Computed values

Formula; Space group; Method; Result; experimental value
rhombohedral ReTiBa2O6; No. 166; r²SCAN+U; crystal density 7.74 g/cc; -
inverse spinel Fe2NiO4; No. 74; PBE+U; crystal density 5.15 g/cc; Fe2NiO4 (trevorite, spinel, Fd-3m): density 5.165 g/cm³ (natural mineral)
triclinic Ti2Ag3F14; No. 2; r²SCAN+U; "crystal density 3.52 g/cc; decomposition energy (negative if stable) 49 meV per atom; electronic DOS g(E_F) 0.05 per eV per atom"; -
orthorhombic BeHf; No. 63; GGA-PBE; "crystal density 9.97 g/cc; decomposition energy (negative if stable) 58 meV per atom; cohesive energy 5.15 eV/atom; electronic DOS g(E_F) 1.24 per eV per atom"; -
A15 BiNb3; -; r²SCAN; "crystal density 10.56 g/cc; cohesive energy 5.44 eV/atom; electronic DOS g(E_F) 0.31 per eV per atom"; -
orthorhombic AgKO2; No. 47; r²SCAN+rVV10; "crystal density 4.88 g/cc; decomposition energy (negative if stable) -54 meV per atom; cohesive energy 3.27 eV/atom"; -
Zr3Ru4Si4; Immm; GGA-PBE; "crystal density 7.53 g/cc; decomposition energy (negative if stable) 64 meV per atom; cohesive energy 6.62 eV/atom; electronic DOS g(E_F) 0.54 per eV per atom"; -
orthorhombic CoZnS2; No. 33; r²SCAN+rVV10; "crystal density 4.19 g/cc; decomposition energy (negative if stable) 27 meV per atom; cohesive energy 3.91 eV/atom"; -